Simulation summary

AgCr4NiTe8 (F-43m) by DFT-HSE06 (remark: doubtful) -> calculated VBM–CBM gap 0.00 eV